compound & symmetry & case & method & result \\
\hline
rhombohedral ordered K$_{0.2}$Na$_{0.8}$Br & No. 166 & lattice parameters set to KNa$_{4}$Cl$_{5}$ values & HSE06 & calculated smallest direct gap 5.859 eV \\
rhombohedral Pb$_{3}$Cd$_{2}$S$_{3}$Te$_{2}$ & No. 160 & - & PBEsol & formation energy -0.4 eV/atom \\